Task: estimate the rev-vdW-DF2 result for H2O on the (10-15) surface of ruthenium precovered with 8.9 oxygen atoms per nm² (periodic surface cell of 1.35 square nanometres) (remark: the layer rearranges into a higher form than its reference, and a lower one may exist; the search may have missed a lower arrangement of the layer).
Answer: net Bader charge on the adsorbate 0.11 e, work function change on adsorption -0.13 eV and highest harmonic wavenumber of the adsorbate 3314 cm-1

Q: What does r2SCAN+rVV10 give for CF2 on alpha-cristobalite SiO2(101) bearing 4.9 surface Si-CH3 groups per nm² (intact molecule, surface coverage 0.61 nm^-2) (remark: at best metastable, as a reacted form is lower in r2SCAN+rVV10)?
A: The net Bader charge on the adsorbate is -0.01 e and the vacuum level shift on adsorption is -0.03 eV.

Q: What does r2SCAN+rVV10 give for Mo(NtBu)2(NMe2)2 adsorbed on bare Mo(110) (intact molecule, surface coverage 0.65 nm^-2) (remark: at best metastable, as a reacted form is lower in r2SCAN+rVV10)?
A: The net Bader charge on the adsorbate is -1.70 e and the work function change on adsorption is -1.53 eV.

Q: What does r2SCAN+rVV10 give for MeOH adsorbed on Si(100)-(2×1), with one Cl on each dimer atom (coverage 0.85 per nm², intact)?
A: The net Bader charge on the adsorbate is -0.01 e and the vacuum level shift on adsorption is 0.07 eV.